{"compound": "orthorhombic Al3IrRh2", "space_group": "No. 65", "system": "neutral Rh-on-Al antisite (Rh_{Al}) (next to 2 Ir and 6 Rh), 24-atom supercell, referenced to the pure elements", "method": "LDA", "formation energy E_f [eV]": 2.91}
{"compound": "ReSTe", "space_group": "No. 119", "system": "neutral S-on-Re antisite defect, pure-element reservoirs, 24-atom supercell", "method": "PBEsol", "remark": "doubtful: it includes the strain energy of another functional's geometry", "formation energy E_f [eV]": 2.32}
{"compound": "BN", "space_group": "P-6m2", "system": "neutral N vacancy (site 2 of 2), 36-atom cell, N-rich", "method": "rev-vdW-DF2", "formation energy E_f [eV]": 8.05}
{"compound": "orthorhombic MoTi", "space_group": "No. 65", "system": "neutral Ti vacancy (V_{Ti}), 32-atom host supercell, Ti-rich regime", "method": "r2SCAN+D3(BJ)-ATM", "remark": "doubtful: it includes the strain energy of another functional's geometry", "formation energy E_f [eV]": 2.94}
{"compound": "NbO2", "space_group": "I41/a", "system": "neutral Nb vacancy, 24-atom cell, O-rich", "method": "rSCAN", "remark": "doubtful: it includes the strain energy of another functional's geometry", "formation energy E_f [eV]": -5.62}
{"compound": "monoclinic Cd3SSe2", "space_group": "No. 8", "system": "neutral Cd vacancy (V_{Cd}) (site 4 of 6), 36-atom supercell, referenced to the pure elements", "method": "PBEsol", "remark": "doubtful", "formation energy E_f [eV]": 3.39}
{"compound": "tetragonal BiKMn", "space_group": "No. 129", "system": "neutral Bi-on-Mn antisite (Bi_{Mn}), 24-atom supercell, referenced to the pure elements", "method": "MACE-MPA-0 (machine-learned potential)", "formation energy E_f [eV]": -0.20}
{"compound": "monoclinic ordered AlP0.8As0.2", "space_group": "No. 8", "system": "neutral P-on-Al antisite (P_{Al}) (next to 2 As and 2 P), 30-atom supercell, referenced to the pure elements", "method": "SCAN", "remark": "doubtful: it includes the strain energy of another functional's geometry", "formation energy E_f [eV]": 3.33}
{"compound": "hexagonal delafossite CuO2Sc", "system": "neutral Cu vacancy (V_{Cu}), 32-atom supercell, referenced to the pure elements", "method": "PBE", "formation energy E_f [eV]": 1.25}
{"compound": "rhombohedral Al2Mg3O6", "space_group": "No. 160", "system": "neutral Mg vacancy (V_{Mg}) (site 2 of 3), 44-atom supercell, referenced to the pure elements", "method": "revPBE+D3(BJ)", "remark": "doubtful: it includes the strain energy of another functional's geometry", "formation energy E_f [eV]": 8.76}
{"compound": "triclinic ordered AlAs0.5Sb0.5", "space_group": "No. 1", "system": "neutral Sb-on-Al antisite (Sb_{Al}) (site 2 of 6), 24-atom supercell, referenced to the pure elements", "method": "MACE-MPA-0 (machine-learned potential)", "formation energy E_f [eV]": 1.29}
{"compound": "anhydrite (calcium sulphate)", "system": "neutral O vacancy (V_{O}) (site 2 of 2), 36-atom supercell, referenced to the pure elements", "method": "PBEsol", "formation energy E_f [eV]": 3.13}
{"compound": "CdZnSnGeO6", "space_group": "R3", "system": "neutral Ge vacancy, 40-atom cell, from the pure elements", "method": "PBE", "formation energy E_f [eV]": 9.30}
{"compound": "MnP-type WP", "space_group": "Pnma", "system": "neutral P vacancy, 32-atom cell, P-rich", "method": "PET-OMAD-S (machine-learned potential)", "formation energy E_f [eV]": 3.34}
{"compound": "InSb-IV", "space_group": "Cmcm", "system": "neutral In vacancy (site 1 of 2), 24-atom cell, In-rich", "method": "PBEsol", "formation energy E_f [eV]": 0.87}
{"compound": "orthorhombic ordered NiGe0.5Si0.5", "space_group": "No. 25", "system": "neutral H at an interstitial site (H_{i}), 32-atom supercell, referenced to the pure elements", "method": "PET-OMAD-S (machine-learned potential)", "formation energy E_f [eV]": 0.13}
{"compound": "beta-ruthenium tetraphosphide", "system": "neutral Ru vacancy (V_{Ru}) (site 1 of 2), 30-atom host supercell, P-rich regime", "method": "PW91", "remark": "doubtful: it includes the strain energy of another functional's geometry", "formation energy E_f [eV]": 1.92}
{"compound": "monoclinic AlAsBiIn", "space_group": "No. 6", "system": "neutral Bi-on-In antisite (Bi_{In}) (site 1 of 2), 32-atom supercell, referenced to the pure elements", "method": "PW91", "remark": "doubtful: it includes the strain energy of another functional's geometry", "formation energy E_f [eV]": 0.91}
{"compound": "alpha-quartz SiO2", "space_group": "P3121", "system": "neutral O vacancy, 27-atom cell, O-rich", "method": "r2SCAN+D3(BJ)", "remark": "doubtful: it includes the strain energy of another functional's geometry", "formation energy E_f [eV]": 5.90}
{"compound": "cubic Ag3Zn", "space_group": "No. 221", "system": "neutral Zn-on-Ag antisite (Zn_{Ag}), 32-atom host supercell, Ag-rich regime", "method": "WC", "remark": "doubtful: it includes the strain energy of another functional's geometry", "formation energy E_f [eV]": 0.09}
{"compound": "hexagonal nickel nitride", "system": "neutral N self-interstitial (N_{i}), 24-atom host supercell, Ni-rich regime", "method": "r2SCAN", "remark": "doubtful: it includes the strain energy of another functional's geometry", "formation energy E_f [eV]": 1.69}
{"compound": "zinc-blende gallium(III) arsenide", "system": "neutral Ga self-interstitial (Ga_{i}), 54-atom host supercell, As-rich regime", "method": "PBE+D3", "remark": "doubtful: it includes the strain energy of another functional's geometry", "formation energy E_f [eV]": 3.51}
{"compound": "orthorhombic PbSSeSn", "space_group": "No. 25", "system": "neutral Pb-on-Sn antisite (Pb_{Sn}), 32-atom supercell, referenced to the pure elements", "method": "PBE", "formation energy E_f [eV]": -0.34}
{"compound": "SrHfRu2Si2", "space_group": "P4mm", "system": "neutral Hf vacancy, 24-atom cell, from the pure elements", "method": "PBEsol", "remark": "doubtful: it includes the strain energy of another functional's geometry", "formation energy E_f [eV]": 1.70}